Within PBEsol, an arsenic interstitial defect (As_i) in alpha-germanium (defect charge of -1) (remark: from a small supercell, whose images affect the defect strongly) is found to have an As–Ge distance (7th nearest Ge atom) of 3.19 angstrom.